Calculations on orthorhombic BaPtAs2O5 (space group Pnma) with DFT-r2SCAN yield a density of 5.72 g/cm³ and a cohesive energy of 4.78 eV/atom.
With DFT-r2SCAN, we obtain for monoclinic AgNbO3 (space group C2/c) a density of 5.24 g/cm³, an energy above competing phases of 117 meV/atom and a cohesive energy of 5.54 eV/atom. In experiments on AgNbO3 (perovskite type), the density is 6.782 g/cm³ (X-ray cell volume).